Calculated properties

Cd2S3SeZn2 in P2, v_Zn⁰ (next to 4 S), 32-atom cell | r2SCAN | computed largest gap near E_F 1.877 eV | computed HOMO-LUMO energy gap ΔE_HL 0.000 eV
As3Ir2La2PRu2 in C2 | PBEsol | average volume per atom 18.5 Å^3/atom
Cd2MgO4Zn in Cm, In_Mg (site 1 of 2), 1 in 4 | PBEsol+D3(BJ) (remark: doubtful: it includes the strain energy of another functional's geometry) | substitution energy 2.45 eV
T′-CuLa2O4 in I4/mmm, Pb_Cu, 1 in 5 | vdW-DF3-opt2 (remark: doubtful: it includes the strain energy of another functional's geometry) | substitution energy -0.19 eV
LiO6ScSi2 pyroxene in C2/c | r2SCAN0 | computed largest gap near E_F 8.335 eV | computed HOMO-LUMO energy gap ΔE_HL 8.335 eV
Ir | vdW-DF-cx | electronic density of states near the Fermi level (within about 0.4 eV) 0.919 states/eV per atom
CoGa5Ir6 in Immm, (001) surface plane, 6.4 Å film | r2SCAN | computed bandgap energy 0.00 eV
MgSSeZn in P63mc, (10-10) surface plane, 10.4 Å film | N12-SX | electron affinity 3.17 eV
Sc5S2 in C2/c, (110) surface, 11.0 Å film | r2SCAN+D3(BJ) | electronic density of states near the Fermi level (within about 0.2 eV) 1.014 states/eV per atom
Ta5W in Cmmm, (010) surface plane, 13.8 Å film | PET-OMat-S (machine-learned potential) | surface energy per unit area 2.27 J m-2
BaSr3Sb2O in I4mm | SevenNet-l3i5 (machine-learned potential) | average volume per atom 32.5 Å^3/atom
Al2Cu2Ni, thin (0001)-oriented layer, about 10 Å thick (on the ordered crystal's own axes), with Mg for the outermost Al | HSE12s (remark: doubtful) | work function Φ 4.16 eV
ilmenite NiO3Ti, Fe_Ti, 1 in 8 | HSE06 (remark: not the ground state; doubtful) | computed largest gap near E_F 1.912 eV
AgBaSSe2Y in Cmcm | PBEsol | orientationally averaged effective hole mass (harmonic average) 0.391 mₑ
Sc2Se3 in Fddd, (010) surface, 8.0 Å film | r2SCAN | electron affinity 4.31 eV
OSiZr3 in Cmcm, (100) surface plane, 7.0 Å film | PBEsol | work function Φ 3.21 eV